Q: What does r2SCAN give for BaPbTe2 (space group Fd-3m)?
A: The shear elastic modulus is 20 GPa and the Young's modulus of elasticity is 50 GPa.

Task: estimate the r2SCAN result for HfZrOsAu2 (space group I4mm) (remark: the magnetic order is undecided).
Answer: largest atomic magnetic moment 0.31 μ_B, μ_0M_s 0.02 T, magnitude of the spin polarisation of the Fermi-level density of states 25 % and FM stabilisation energy against the most favourable competing order 1 meV per magnetic atom